At the DFT (LDA) level, Hf$_2$ZrSiO$_8$ in Amm2 shows a mass per unit volume of 8.148 g/cm^3, an average distance from each atom to its closest neighbor of 1.900 angstrom, a unit-cell edge length a of 3.584 angstrom, a unit-cell parameter b of 6.577 angstrom, a lattice parameter c of 10.45 angstrom and a ⟨d$_{NN}$⟩ (Si site, 4-fold coordination) of 1.816 angstrom.
According to DFT-PBE, SrSnNbTiO$_6$ in F$\bar{4}$3m has a mass per unit volume of 5.727 g/cm^3, an average distance from each atom to its closest neighbor of 2.162 angstrom, a unit-cell edge length a of 8.010 angstrom and a ⟨d$_{NN}$⟩ (Nb site, 6-fold coordination) of 2.014 angstrom.
According to DFT-PBEsol, CdI2-type titanium(IV) telluride has a mass per unit volume of 6.606 g/cm^3, an average distance from each atom to its closest neighbor of 2.744 angstrom, a unit-cell edge length a of 3.696 angstrom, a lattice parameter c of 6.440 angstrom and a ⟨d$_{NN}$⟩ (Ti site, 6-fold coordination) of 2.744 angstrom. In experiments on it, the density is 6.34 g/cm³ (hexagonal) and a = 3.76 Å (hexagonal).
According to DFT-PBE, ordered Mg$_{0.5}$Zn$_{0.5}$Te in Cmmm has a mass per unit volume of 4.272 g/cm^3, an average distance from each atom to its closest neighbor of 2.709 angstrom, a unit-cell edge length a of 10.79 angstrom, a unit-cell parameter b of 11.06 angstrom, a lattice parameter c of 4.492 angstrom and a ⟨d$_{NN}$⟩ (Te site, 4-fold coordination) of 2.750 angstrom.
According to r2SCAN+D3(BJ), ruthenium(IV) sulfide in Pnnm has a mass per unit volume of 6.024 g/cm^3, an average distance from each atom to its closest neighbor of 2.257 angstrom, a unit-cell edge length a of 4.541 angstrom, a unit-cell parameter b of 5.626 angstrom, a lattice parameter c of 3.564 angstrom and a d$_{min}$(Ru–any atom) of 2.329 angstrom. When RuS2 (C2 type, Pa-3) is measured, the density is 6.14 g/cm³.
According to DFT-PBEsol, SbTe$_4$ in P4/mcc has a mass per unit volume of 6.753 g/cm^3, an average distance from each atom to its closest neighbor of 2.931 angstrom, a unit-cell edge length a of 6.366 angstrom, a lattice parameter c of 7.671 angstrom and a ⟨d$_{NN}$⟩ (Sb site, 8-fold coordination) of 3.194 angstrom.
At the DFT-PBEsol level, ordered W$_3$Ga$_{0.5}$Al$_{0.5}$ in Pm$\bar{3}$ (uniaxial [110] strain of +1.2%) shows a mass per unit volume of 16.30 g/cm^3, an average distance from each atom to its closest neighbor of 2.549 angstrom, a smallest first-neighbour distance of gallium of 2.763 angstrom, a longest Ga–X distance (X = first-shell neighbor) of 2.796 angstrom and an average lateral strain of -0.344 %.
According to DFT-PBEsol, rock-salt magnesium monosulfide in Fm$\bar{3}$m (uniaxial [001] strain of -1.5%) has a mass per unit volume of 2.719 g/cm^3, an average distance from each atom to its closest neighbor of 2.550 angstrom, a smallest first-neighbour distance of sulfur of 2.550 angstrom, a longest S–X distance (X = first-shell neighbor) of 2.598 angstrom and an average lateral strain of 0.330 %. In experiments on unstrained MgS (cubic, Fm-3m), the density is 2.68 g/cm³ (298 K).